Simulation summary

1. Mo interstitial defect inside an unsupported 2H-MoS2 monolayer with 4% in-plane biaxial tensile strain: hybrid DFT (HSE06) ground-state charge for electron chemical potential at midgap 0.00 e, upper limit of the stable charge-state range 1 e, lowest stable charge state 0.00 e